DFT results

O vacancy near the amorphous ZrO2/amorphous SiO2 interface, d = 0.3 Å from interface 2 into a-SiO2, first shell 1 Si / 2 Zr by r2SCAN meta-GGA (remark: one site in one model; one charge is only metastable; includes a wider rearrangement of the stack; the same calculation in HSE06 missed its lab check) => (+2/+1) charge transition level above the VBM of amorphous ZrO2 4.52 eV
an O vacancy with added F near the interface of amorphous ZrO2 on amorphous Al2O3, 0.1 Å into the amorphous Al2O3 from interface 1 by TASK (remark: one site in one model; the defect moves or rebonds away from this site; includes a wider rearrangement of the stack; the same calculation in HSE06 missed its lab check) => (+1/-1) charge transition level above the VBM of amorphous ZrO2 4.06 eV